First-principles data

r²SCAN+rVV10 predicts that SrBiAuSe₃ (space group No. 11) has an interband contribution to ε2 at 3 eV of 13 and an interband contribution to ε2 at 5 eV of 7.6.
r²SCAN+rVV10 gives NpTe2Br2 (space group C2/m) a mean atomic volume of 34.6 Å³ per atom.
DFT (r2SCAN) gives NbVAs (space group No. 62) a real permittivity ε′ at 633 nm of -2.6 and an imaginary relative permittivity (2nk) at 633 nm of 23.
r²SCAN+rVV10 predicts that CaFeB (space group No. 129) has an average interband ε₂ between 800 and 2500 nm of 21.